First-principles data

Cd5HgS3Te3 (space group P3m1), ε_biax = -1% in the (11-20) plane
functional: MACE-MPA-0 (machine-learned potential)
strain energy per atom: 1.140 meV atom⁻¹
mean in-plane stress (negative in compression): -0.573 GPa